Simulation summary

* PtPd₃Te₄Se₄ in #8: OFR2 (remark: doubtful: it includes the strain energy of another functional's geometry) alloy formation enthalpy from the C2/m parent compounds PtPd₃Te₈ and PtPd₃Se₈ 0.988 meV/atom